Computed values

formula & space group & functional & ρ [g/cm³] & cohesive energy per atom [eV atom⁻¹] \\
\hline
ThBaAs$_2$ & P6$_3$/mmc & r2SCAN+rVV10 & 6.85 & 5.26 \\